First-principles data

slab model of the orthorhombic Pca21 Hf0.5Zr0.5O2 (011) surface (free-standing, 8 cation layers), polarization along c, alternating Hf/Zr cation planes, biaxially strained by -3%, bare surfaces | r2SCAN on r2SCAN+rVV10 geometries (remark: not checked against measurements) | ΔE_bulk of the parent crystal at the same strain vs. the strain-free m-phase (P21/c): 141.7 meV per cation